Calculated properties

compound	symmetry	system	functional	remark	result
c-Si	-	Li_i-O_i pair, charge +1, Cs symmetry, local vibrational mode: the highest of 4	r2SCAN	-	harmonic ¹⁶O → ¹⁸O isotope shift for the defect O atom -47.7 1/cm
Hf(NEtMe)4 adsorbed on amorphous Al2O3 with 7.2 OH per nm²	-	coverage 0.45 per nm², reacted: HfC12H33N4 (with H from the surface, on O)	rev-vdW-DF2//r2SCAN+rVV10	not checked against measurements; one small patch, and a learned potential made the glass; the surface is metastable, as it has a lower form; other products may be lower	energy of reactive adsorption from the gas phase, negative for exothermic adsorption -2.25 eV
hydroxylated (111) surface of MgO with a bridging OH coverage of 13.1 nm⁻²	-	Mg atom (bonded to 3 O of the surface) of the adsorbed product of the step O-H* + O-Mg(C5H5)* → (O)2Mg* + CpH (earlier: MgCp2 binds at O-H and loses Cp as CpH), coverage = 1.09/nm2	r2SCAN ΔSCF on r2SCAN+rVV10 geometries	its lab check passed, but had no case like this; the product may have lower forms	EB(Mg 2p3/2) − EB(substrate Mg 2p3/2) 1.71 eV; Mg 2p3/2 core-level shift excluding final-state screening, relative to the same line of the substrate 1.45 eV; Mg 2p3/2 XPS shift due to final-state effects, measured from the substrate's own peak 0.26 eV
amorphous In-Ga-Zn oxide (In:Ga:Zn = 1:1:2)	-	O atom (bonded to 1 In, 1 Ga and 1 Zn; 3.31 Å from the defect) at interstitial H (charge -1; as H on metal; nearest metals Zn at 1.8 Å, In at 1.9 Å, Zn at 2.9 Å, Ga at 3.0 Å and Zn at 3.2 Å)	HSE06 on r2SCAN geometries	such values missed their lab check; a learned potential made the glass; usually not the lowest form at this charge	NQCC C_Q for ¹⁷O 4.95 MHz
wurtzite AlN	-	(0001) film at -1% biaxial strain, single domain	PBEsol	not checked against measurements	d33,eff of a clamped film along the film normal 3.67 pm/V
Al2SiO5 on (0001) GaN	-	mean line of the regular Si atoms inside the amorphous Al2SiO5 in a stack	r2SCAN ΔSCF on HSE06 geometries	one small model of the interface	Si 2p core-level binding energy with respect to the valence band maximum of GaN, calibrated against one experimental line 101.07 eV
underdense amorphous InGaZnO4 of density 4.75 g/cm³	-	Zn atom (neighbours O at 1.82, 1.88 and 1.91 Å; nearest metal Zn at 3.08 Å; 2.15 Å from the defect) at an O vacancy (charge +1; the missing O was bonded to 1 In and 3 Zn; nearest metals In at 2.1 Å, Zn at 2.1 Å, Zn at 2.4 Å, Zn at 3.0 Å and Zn at 3.1 Å)	r2SCAN	not checked against measurements; a learned potential made the glass; it may ionize in a larger cell; the isotropic part lacks core polarization; this form is never the stable one in HSE06	⁶⁷Zn isotropic hf coupling 7.4 MHz; smallest-magnitude principal component of the zinc-67 hyperfine interaction 4.8 MHz; ⁶⁷Zn HFC tensor principal value of intermediate magnitude 7.0 MHz; principal ⁶⁷Zn HFCC (largest in magnitude) 10.5 MHz
amorphous InGaZnO_x (In/Ga/Zn molar ratio 1/1/4)	-	O atom (bonded to 1 Ga and 2 Zn; 3.66 Å from the defect) at an O vacancy holding one H (charge +1; as H on metal; the missing O was bonded to 1 Ga and 2 Zn; nearest metals Zn at 1.9 Å, Ga at 1.9 Å, Zn at 2.3 Å, Zn at 3.5 Å and In at 3.6 Å)	r2SCAN	not checked against measurements; a learned potential made the glass; without the cell's charged background, about 0.2 eV higher per unit of positive charge; with the core hole its sign may differ	initial-state contribution to the O 1s binding energy shift from the average over O atoms in the defect-free film -0.29 eV; initial-state O 1s core-level binding energy shift relative to the same atom in the defect-free structure 0.09 eV
monoclinic HfO2	-	Si_Hf-N_i pair, charge -1, at a 4-fold site of O, C1 symmetry, local vibrational mode: the 4th highest of 4, shared by the defect's Si and N	r2SCAN	its lab check passed, but had no case like this; may lie within the host's longitudinal optical band	isotopic shift Δν in the harmonic approximation (³⁰Si relative to ²⁸Si at the Si atom of the defect) -6.1 1/cm; harmonic ¹⁴N → ¹⁵N isotope shift for the defect N atom -11.8 1/cm
monoclinic ZrO2	P21/c	N on O's site, threefold O site, charge -1, no free-carrier scattering, 1e20 defects/cm³, averaged over directions	HSE06 (partly with r2SCAN force constants) + T-matrix and Boltzmann transport	the same calculation in r2SCAN missed its lab check on dopants that give free carriers; the defect's scattering is probably a little low; the host's anharmonic force constants fit less well than usual	phonon thermal conductivity at 200 K 17.6 W/m·K; phonon thermal conductivity at 400 K 8.06 W/m·K; phonon thermal conductivity at 600 K 5.54 W/m·K
CoSi2	Fm-3m, No. 225	Si_Co–V_Co defect complex	PBEsol	not checked against measurements	E_bind (positive = bound) for Co vacancy and Si on Co's site -0.15 eV
(101)-oriented α-cristobalite SiO2 with a single-silanol surface concentration of 4.9 × 10¹⁴ cm⁻²	-	O atom (in CF2O; bonded to C, and to Si of the surface) of reacted COF2 (turned into CHF2O2 (with OH from the slab, on Si)), coverage = 0.61/nm2	r2SCAN ΔSCF on r2SCAN+rVV10 geometries	its lab check passed, but had no case like this; other products may be lower	O 1s BE (vs. E_vac of the adsorbate-free surface, one-point calibration to experiment) 538.94 eV; EB(O 1s) − EB(substrate O 1s) 0.97 eV; O 1s core-level shift excluding final-state screening, relative to the same line of the substrate 0.70 eV; O 1s XPS shift due to final-state effects, measured from the substrate's own peak 0.27 eV
bare (100) face of TiN	-	reaction MoCl5 → MoCl4* + Cl* at a full inhibitor layer of pivalic acid (bound by tBuCOOH → C5H9O2* + ½ H2; 3.9 per nm²), less one molecule per cell,, lateral cell area 1.78 nm², under 10 Pa of gas	transition-state theory on rev-vdW-DF2//r2SCAN+rVV10	not checked against measurements; a product has no bond to the surface, and might desorb; each molecule is taken to wait as the bound ion; with estimated vibrations	log10(k_rev/s⁻¹) at 400 °C 5.0
a-InGaO (In:Ga = 1:5)	-	Ga atom (bonded to 4 O; 3.42 Å from the defect) at interstitial H (charge +1; as a hydroxyl; nearest metals In at 2.4 Å, Ga at 2.5 Å, In at 2.6 Å, Ga at 3.0 Å and Ga at 3.4 Å)	LAK on r2SCAN geometries	such values missed their lab check; a learned potential made the glass	⁷¹Ga C_Q 16.0 MHz
a-SiCN:H with 39 at.% H (modeled as Si36N22C28H54)	-	reaction Si-CH3 + H2 → Si-H + CH4 of one molecule with one Si-CH3 bond, single typical site, bond length 1.88 Å, first shell of target Si: 4 C, of leaving C: 3 H and 1 Si, angles to the bond at C: 107°, 113°, 115°	r2SCAN+rVV10	this method missed its lab check on reaction energies; the glass is a bond-switching model	E(reacted glass) + E(gas-phase by-product) − E(pristine glass) − E(gas-phase reactant) -0.19 eV
bulk HfF4	C2/c	etch reaction HfF4(s) + 3 HCOOH(g) → HfF(HCOO)3(g) + 3 HF(g)	r2SCAN+rVV10	-	energy of the overall reaction per atom removed 3.10 eV
β-Si3N4(0001) with 6.0 F and 6.0 NH per nm², after replacing 0.7 N per nm² by 3 F each	-	1.50 nm² cell	r2SCAN+rVV10	a rebuilt layer, which a real surface needn't reach	mean net Bader charge before modification, lifted surface Si atoms bonded to 2 added F atoms 3.27 e; final mean Bader charge on lifted surface Si with 2 bonds to added F 3.34 e; average length of the intact Si–N back bonds before surface modification (lifted surface Si bonded to 2 added F) 1.715 Å; d_avg of uncleaved silicon–nitrogen back bonds once the surface is modified (lifted surface Si carrying 2 added F) 1.703 Å
aqueous-phase scission of the Si-C linkage by HF in the SiF3-CH3 cluster representing a low-κ SiCOH dielectric	-	6 added explicit waters, c(etchant) = 1 mol/L, along the associative path	ωB97M-V/C-PCM//B3LYP-D4	this method missed its lab check	Gibbs free energy barrier at 25 °C (largest rise from the reactants or any preceding minimum) 156.0 kJ mol⁻¹; log₁₀(k_TST/s⁻¹) per bond (25 °C, [etchant] = 1 M) -14.5
adsorbate-free Ir(111)	-	O atom (bonded to 2 H, and to Ir of the surface) of intact adsorbed H2O, coverage = 0.98/nm2	r2SCAN ΔSCF on r2SCAN+rVV10 geometries	-	EB(O 1s) (EF = 0, calibrated to one experimental line) 533.13 eV
aqueous-phase ligand substitution step [Hf(OH)6]²⁻ + C2H5NO2 ⇄ [Hf(C2H4NO2)(OH)5]²⁻ + H2O	-	ligand, in any protonation state: glycinate	ωB97M-V/SMD//B3LYP-D4 with no outer waters	not checked against measurements, and ωB97M-V/SMD's mean absolute error on binding constants is 8.1 log units	log Keq at 25 °C 4.7; standard-state reaction Gibbs free energy (25 °C) -27.0 kJ mol⁻¹
C substituting Si at the Σ3 (111)[1-10] symmetric tilt GB in Fm3̄m fluorite NiSi2	-	Γ = 1/0.88 atoms/nm²	r2SCAN	not checked against measurements	E_seg at the most stable segregation site, relative to a substitutional site in bulk NiSi2 (negative if bound) -0.05 eV
tetragonal (P42/nmc) HfO2 with Y on 6.25% of the cation sites, compensating vacancies on 1.56% of the O sites and uncompensated vacancies on 1.56% of the O sites	-	stress-free, one quasi-random Hf30Y2O62 cell	r2SCAN+rVV10	the tetragonal cell is distorted, and is tetragonal only on average; the atoms moved further after the cell was relaxed, which leaves some stress	average dynamical charge of Y, Born (transverse) 3.98 e; average dynamical charge of Hf, Born (transverse) 5.15 e; average dynamical charge of O, Born (transverse) -2.62 e
Al(CH3)3 adsorbed on Ru(0001) already carrying 5.9 CH3 adsorbates per square nanometre	-	A = 1.02 nm²	r2SCAN+rVV10//rev-vdW-DF2	the same calculation in rev-vdW-DF2 missed its lab check on clean surfaces; the layer rearranges into a higher form than its reference, and a lower one may exist; an adsorbed state may be short-lived	change in adsorption energy relative to the clean surface (positive = weaker binding) 0.91 eV
Mo	Im-3m, No. 229	isolated 1.12 nm thick (110) slab, slab of 5 atomic layers, ordered Cl adlayer (7.1 atoms/nm²) on the top surface, 300 K, transport along [001]	r2SCAN	not checked against measurements; the adsorbed atoms are so close that they probably repel and overlap	ballistic conductance normalised to width 12.4 G₀/nm; ballistic electrical conductance divided by cross-section area 0.864 ×10¹⁵ S/m²; (G_bal/A)/(G_bal/A)_bulk 0.702; conductivity ratio σ/σ_bulk assuming equal, constant relaxation times 0.524; ballistic conductance relative to the clean film along the same crystal direction 0.635
amorphous In-Ga-Zn oxide (In:Ga:Zn = 2:3:1)	-	O atom (bonded to 2 In, 1 Ga and 1 Zn at 1.96 to 2.31 Å), defect-free, quenched sample 2	r2SCAN	such values missed their lab check; a learned potential made the glass	NQCC C_Q for ¹⁷O 2.94 MHz; electric field gradient asymmetry parameter 0.43
amorphous In-Ga-Zn oxide (In:Ga:Zn = 3:1:2)	-	96 O atoms, defect-free, quenched sample 5	r2SCAN	such values missed their lab check; a learned potential made the glass	overall mean magnitude of the ¹⁷O NMR quadrupolar coupling C_Q 3.49 MHz; mean absolute ¹⁷O C_Q of the 45 OM3 sites (M = metal) 4.71 MHz; mean absolute ¹⁷O C_Q of the 51 OM4 sites (M = metal) 2.41 MHz
the reaction SiHCH2CHCH2* → SiCH2CHCH2* + H* on Ni-terminated δ-Ni2Si(100) (axes b < a < c)	-	-	optB88-vdW//rev-vdW-DF2	the same calculation in rev-vdW-DF2 missed its lab check	reaction barrier measured from the adsorbed reactant 0.32 eV
amorphous InGaZnO_x (In/Ga/Zn molar ratio 2/1/1)	-	O atom (bonded to 1 In and 2 Ga at 1.84 to 2.19 Å), sample 6, generated by quenching, no defect introduced	LAK on r2SCAN geometries	such values missed their lab check; a learned potential made the glass	NQCC C_Q for ¹⁷O 4.79 MHz
TaBr5* + AlI3* → AlBrI3* + TaBr4* on Al3Ta(110) (Al termination)	-	-	harmonic transition-state theory on optB88-vdW//rev-vdW-DF2	the same calculation in rev-vdW-DF2 missed its lab check on barriers; a bond is so stretched that an adsorbate may be little more than its pieces; further bonds break past the saddle	log₁₀(k_−1/s⁻¹), reverse step, per site with θ = 1 for each reacting adsorbate, T = 300 °C 1.5
conversion of HCl and GeH(OH)(GeH3)2 to H2O and GeHCl(GeH3)2 in an aqueous medium	-	solutes in molecular (undissociated) form, 1 M in pure water, implicit solvation only	ωB97M-V/SMD//B3LYP-D4	checked against only a few measurements	Gibbs free energy of reaction at 25 °C -57.4 kJ mol⁻¹; electronic energy of reaction -72.5 kJ mol⁻¹
gas-phase reaction e + NiO(OH) → OH⁺ + NiO + 2e	-	-	CCSD(T)//ωB97X-D3(BJ)	not checked against measurements	thermodynamic threshold (T = 0 K) 16.22 eV
reaction Al(CH3CH(CH2)CH3)3Cl* + Cu* → Al(CH3CH(CH2)CH3)2Cl* + Cu(CH3CH(CH2)CH3)* on Al-terminated θ-CuAl2(001)	-	-	harmonic transition-state theory on rev-vdW-DF2	this method missed its lab check on barriers; the surface itself rearranges; the saddle is only one stage's, and another may be higher; DFT didn't follow the whole path; the saddle is mainly another motion than the bond's breaking	log10 k_fwd (s⁻¹ per site, unit coverages) at 200 °C 8.6; log10 k_fwd (s⁻¹ per site, unit coverages) at 300 °C 9.4; log10 k_fwd (s⁻¹ per site, unit coverages) at 400 °C 10.0